DFT results

Sc2FeIr (space group P4/mmm) by PBEsol => softest optical mode frequency at q = 0 (negative if unstable) 131.4 cm⁻¹
Sr2CaCl6 (space group C2/m) by PBEsol => m_e* 1.00 m0
rhombohedral LaFeO3, +2% uniaxial strain along [11-20] by PBEsol (remark: doubtful) => σ (uniaxial, tension positive) 3.369 GPa
Sn3SSe2Te3 (space group P3m1) by r2SCAN+rVV10 => DOS within ~0.2 eV of E_F 0.197 states/eV per atom